Simulation summary

DFT-r2SCAN predicts that Ti4SnO10 (P-1) (remark: without LO-TO splitting) has a highest optical phonon frequency at Γ of 802 1/cm.

r²SCAN+rVV10 predicts that Gd4Zr3O12 (P-1) has a largest site-resolved magnetic moment of 6.84 μB, a magnetic polarization J of 0.00 T and an energy change from FM to the most stable non-FM ordering of -3 meV per magnetic atom.

DFT-r2SCAN predicts that Y8Ta8Pt48O (I4mm) (no spin) has a volume of 16.4 Å3/atom.

r²SCAN+rVV10 predicts that BiInTe (Pnma) has a rigidity modulus of 15 GPa and an elastic modulus (E) of 37 GPa.

HSE06 without dispersion (on r²SCAN+D4's structures) gives trigonal HfMo2O8 (P-31c) (scheme: MBD-FI, parts: layers) a HSE06 exfoliation energy without dispersion correction of 4.5 meV/Å².

HSE06, as a correction to r²SCAN+rVV10 predicts that the (001) surface of CuAl5Te8 (P-42m) has an ionization energy (HSE06) of 5.34 eV and a HSE06 electron affinity of the most stable surface of 3.82 eV.

DFT-r2SCAN predicts that the H_{i} defect in Ni5B2 (C2/c) has an E_bind (single H interstitial) of -0.03 eV, a volume occupied by a single inserted H atom of 1.8 Å³ and a net cell magnetic moment change ΔM for one added H atom of 0.00 μB.

DFT-r2SCAN gives BaAgP (10-12) (P6_3/mmc) (remark: on (10−12), C next to Ba, H to Ba and P) an activation barrier Ea for CH4(ads) dissociation calculated with the r2SCAN functional of 1.30 eV, a ΔE‡_diss from CH4(g) (r²SCAN) of 1.136 eV and an ETS for CH4 dissociation in r2SCAN of 1.14 eV.

a search for surface states (r²SCAN) predicts that MgZrO3 (R-3) (remark: may differ on a face or cut of like energy) has a theoretical combined extension of occupied and unoccupied surface states into the gap of 0.00 eV, a theoretical intrusion of filled surface bands into the bulk gap of 0.00 eV and a theoretical extension of empty surface states into the gap from the conduction band edge of 0.00 eV.

DFT-HSE06 predicts that Li8Fe4O11 (P1) has a theoretical VBM–CBM gap of 2.11 eV.

DFT-r2SCAN predicts that Cu11Sb3 (010) (Amm2) has a vacuum work function of 4.64 eV.

DFT-r2SCAN gives AgGeSiP3 (Cc) a rigidity modulus of 45 GPa and an elastic modulus (E) of 114 GPa.